{"compound": "clean Cu(111)", "system": "ordered monolayer of the carboxylic acid C9H18O2 (R-COOH → RCOO* + ½ H2, R = octyl), areal density 3.64 nm⁻², 1-molecule supercell", "method": "rev-vdW-DF2", "remark": "this kind of calculation missed its lab check", "monolayer height, measured from the uncoated surface's highest atom to the molecules' highest atom with H omitted [Å]": 9.4}